Crystal  Case  Functional  Remark  Result
gaseous LiCp  name: (cyclopentadienyl)lithium  ωB97X-D3(BJ)  -  zero-point vibrational energy (ZPVE) 2.320 eV
isolated neutral Mg–Sb atom pair  lowest electronic state found, classical scattering, repulsive part of the potential, Sb projectile on a stationary Mg target, lab-frame energy  scalar-relativistic r2SCAN  not checked against measurements; the basis may hold a barely bound electron too tightly  elastic stopping cross section at 18029 eV 2690 eV Å²
wurtzite GaN  complex of a Li-for-Ga substitution and Li at an interstitial site, charge -1, Cs symmetry, local vibrational mode: the 7th highest of 9 found about its light atoms, mostly of atoms other than the defect's Li and Li, in a phonon gap  DFT (r2SCAN)  further local modes may be missing  squared amplitude of the normalised mass-weighted eigenvector on one N atom at a distance of 1.90 Å from the defect Li 0.44; squared amplitude of the normalised mass-weighted eigenvector on one N atom at a distance of 2.06 Å from the defect Li 0.08; squared amplitude of the normalised mass-weighted eigenvector on one N atom at a distance of 2.07 Å from the defect Li 0.08; fraction of the mode's kinetic energy on the defect Li atom that is farther from its nearest N 0.07; mode KE fraction on one Ga (2.54 Å from defect Li) 0.06; mode KE fraction on one Ga (2.55 Å from defect Li) 0.06
isolated neutral O–Ir atom pair  lowest electronic state found, head-on collision, vs. center-of-mass energy  scalar-relativistic ωB97M-V  not checked against measurements; lacks spin-orbit coupling, which matters here  apsis of the collision at 1 eV 1.335 Å; apsis of the collision at 3 eV 1.298 Å; apsis of the collision at 10 eV 1.207 Å; apsis of the collision at 30 eV 1.069 Å; apsis of the collision at 100 eV 0.871 Å
reaction RuCp2* + H* → Ru(Cp)* + CpH* on Ru(0001) precovered with 10.1 H per nm²  in-plane cell area 1.59 nm²  RPBE//rev-vdW-DF2  the search may have missed a lower arrangement of the layer; the path may rise further; only an estimate, as no saddle converged  E$_{TS}$ − E$_{IS}$, with the reactants adsorbed separately as the initial state 1.63 eV
freestanding (100)-oriented Hf$_{0.5}$Zr$_{0.5}$O$_2$ thin film 6 cation layers thick, cut from the ferroelectric orthorhombic Pca2_1 phase  P along c, Hf and Zr ordered on alternate planes, F substituted for 2 O per 26 Å² on each face, 2 F per O removed  one-shot HSE06 on r2SCAN+rVV10 orbitals and geometries  this method missed its lab check; the k-mesh can miss a band edge  IE from the bulk valence band edge (P⁺ face) 10.10 eV; ionization energy from the bulk VBM at the negative polar surface 10.22 eV
gas-phase dissociative electron attachment e⁻ + Zr(vinyl)Cl3 → Zr(vinyl)Cl2⁻ (rearranged) + Cl  -  B2GP-PLYP-D3(BJ)//ωB97X-D3(BJ)  not checked against measurements  thermodynamic threshold energy at 0 K 2.68 eV
SiH$_2$OC(CH$_3$)(CHC(CH$_3$)(O)) adsorbate on Ni(111)  -  RPBE//rev-vdW-DF2  the same calculation in rev-vdW-DF2 missed its lab check; some starts fell apart, so it may be short-lived  formation energy ΔE$_f$ with respect to gaseous CH$_4$, H$_2$O, SiH$_4$ and H$_2$ 5.82 eV
Nb on W's site beside N on S's site in free-standing monolayer 2H-WS2  -  hybrid DFT (HSE06)  not checked against measurements  formation energy when neutral (from bcc Nb, N2 gas, bcc W and α-S) 1.15 eV
the aqueous cleavage of the Ge-Si bond of Ge(OH)3-SiH3 (a cluster model of SiGe) by HF  3 further explicit waters, etchant at 1 mol/L, an alternative to the lowest path found, associative path  PBE0-D3(BJ)/SMD//B3LYP-D4  this method missed its lab check; ωB97M-V's barriers for Ge and SiGe are far above those from measured etch rates  Gibbs free energy of activation ΔG‡ at 25 °C for the greatest climb from the reactants or any previously reached minimum 165.4 kJ/mol
F-decorated O vacancy near the interface of amorphous HfO$_2$ on amorphous InGaZn$_4$O$_7$  1.8 Å into the a-HfO$_2$ from interface 1  hybrid DFT (HSE06)  one site in one model; the defect moves or rebonds away from this site; a lower structure may be missing; not checked against measurements  reaction energy for defect passivation using F$_2$ molecules as source or sink of atoms, Fermi level at the middle of the amorphous InGaZn$_4$O$_7$ band gap (exothermic negative) -1.94 eV; ΔE of the reaction defect + HF → passivated defect + 1/2 H$_2$ at E$_F$ = midgap of amorphous InGaZn$_4$O$_7$ (ΔE < 0 exothermic) 0.96 eV
amorphous InGaZnO_x (In/Ga/Zn molar ratio 2/2/1)  O atom (bonded to 3 In and 1 Zn; 3.68 Å from the defect) at interstitial H (charge -1; as H on metal; nearest metals Ga at 1.7 Å, Zn at 1.7 Å, In at 3.0 Å, Ga at 3.0 Å and In at 3.2 Å)  DFT (r2SCAN)  such values missed their lab check; a learned potential made the glass; usually not the lowest form at this charge; includes a lasting rearrangement of the glass  ¹⁷O C_Q -2.01 MHz; EFG asymmetry parameter η 0.86
polar dissociation of an isolated HfCl$_3$(NH$_2$) molecule to HfCl$_2$(NH$_2$)⁺ and Cl⁻ by electron impact  -  CCSD(T)//ωB97X-D3(BJ)  not checked against measurements  thermodynamic threshold energy at 0 K 8.84 eV
gaseous Ga(CF3)3  name: tris(trifluoromethyl)gallium  ωB97M-V//ωB97X-D3(BJ)  not checked against measurements  IP_ad 10.41 eV; E(neutral) − E(anion) with both at the neutral equilibrium geometry 1.39 eV; electron affinity E(optimized neutral) − E(optimized anion) 2.29 eV; anion VDE 3.41 eV
NiCl + CH$_3$Cl abstraction channel of the gas-phase NiCl$_2$ + CH$_3$ reaction  -  PBE0-D3(BJ)//ωB97X-D3(BJ)  the same calculation in ωB97M-V missed its lab check on transition metals' reaction enthalpies  enthalpy change from reactants to products at 298 K 9.2 kJ/mol
amorphous InGaZnO$_4$ quenched at 3 K/ps  Zn atom (neighbours O at 1.97, 2.01, 2.05 and 2.06 Å; nearest metal Zn at 2.79 Å; 4.61 Å from the defect) at an O vacancy (charge +1; the missing O was bonded to 1 Ga and 3 Zn; nearest metals Ga at 1.9 Å, Zn at 2.1 Å, Zn at 2.8 Å, Zn at 3.1 Å and Ga at 3.3 Å)  LAK on r2SCAN geometries  not checked against measurements; a learned potential made the glass; it may ionize in a larger cell; the isotropic part lacks core polarization; this form is never the stable one in HSE06  ⁶⁷Zn isotropic hf coupling 13.5 MHz; smallest-magnitude principal value of the ⁶⁷Zn hyperfine tensor 12.7 MHz; intermediate-magnitude ⁶⁷Zn A-tensor principal component 13.1 MHz; largest-magnitude principal value of the ⁶⁷Zn hyperfine tensor 14.7 MHz
reaction SiCl3N(CH3)2* → SiCl2N(CH3)2* + Cl* on Si-terminated ZrSi2(021) (axes c < a < b)  -  rev-vdW-DF2  not checked against measurements  reaction energy with each species adsorbed separately -1.41 eV
Si$_{22}$C$_{22}$O$_{33}$H$_{66}$ model of organosilicate glass (SiCOH) with a methyl-to-silicon ratio of 1  one NH3 molecule, at the migration bottleneck of one glass model, centred 1.5 Å from the nearest atom before gas insertion, tightest contact 2.00 Å from guest H to host H  r2SCAN+rVV10  the glass is a bond-switching model; one of the path's saddles is unconfirmed, so the barrier may be too low  jump distance 4.8 Å; maximum net host-atom displacement Δr$_{max}$ for the jump 2.0 Å; single-jump E$_a$ from the less stable side (coarser settings) 0.01 eV; activation energy for that single hop out of the deeper well (coarser computational settings) 0.63 eV
rhombohedral-stacked MoS$_2$ bilayer in the AbA BcB configuration  biaxial strain of +2%, stacking sequence read from the bottom up, capital letters denote anions  r2SCAN+rVV10  not checked against measurements  interlayer spacing d (between the facing atomic planes) 3.079 Å; potential step (top vacuum minus bottom vacuum) -60.2 mV; wavenumber of the rigid-layer shear mode 21.6 1/cm; interlayer breathing mode of rigid layers 36.5 1/cm; energy difference between the two topmost valence bands at K 64 meV; average electrostatic potential at the top-layer atoms relative to the bottom-layer atoms -59.3 mV
sinoite (Si$_2$N$_2$O)  vacancy on the N sublattice, charge +2, spin 1/2, about C1 symmetry, nucleus: Si with 1 O at 1.59 Å and 2 N at 1.69 to 1.70 Å, with the most spin  DD-PBE0 on HSE06 geometries  this charge is never the stable one; the isotropic part lacks core polarization  isotropic ²⁹Si hyperfine parameter A$_{iso}$ -240 MHz; ²⁹Si anisotropic hyperfine parameter b (with A∥ = a + 2b) -29.0 MHz
the gas-phase dissociative electron attachment e⁻ + GeCl3(NH2) → GeCl2(NH2)⁻ + Cl  -  ωB97M-V//ωB97X-D3(BJ)  not checked against measurements  thermodynamic threshold energy at 0 K 0.71 eV
[Ru(C$_3$H$_6$NO$_3$)(H$_2$O)$_4$]2+ (solvent: water)  octahedral, doublet, ligand bound by 1 amine N and 1 carboxyl O, protonated at alcohol O; ligand, in any protonation state: L-serinate  B3LYP-D4/C-PCM with 12 explicit outer waters  -  average Ru–O(carboxyl) bond length 1.992 Å; average bond distance between Ru and the amine N of the ligand 2.080 Å; average Ru–OH₂ bond length 2.077 Å; H-bond count with outer waters (solute as donor) 9; number of hydrogen bonds accepted from outer-sphere water molecules 4
clean Si(001)-(2×1) surface  band of the scissor of SiH2 bonded to C and Si (one mode per cell) at the reacting site after the step SiH3CH3(g) → SiH2CH3* + H* (at the two atoms of one dimer (bare Si and bare Si)), in-plane cell area of 2.4 nm²  DFT (PBEsol)  not checked against measurements; the product may have lower forms; rough, from few k-points  infrared intensity per cell, sum of the two in-plane polarizations 87 km/mol
in-plane Te divacancy in free-standing monolayer 2H-MoTe$_2$  -  dielectric-dependent range-separated hybrid r2SCAN  -  highest stable charge state 1 e; lowest accessible stable charge state q -2 e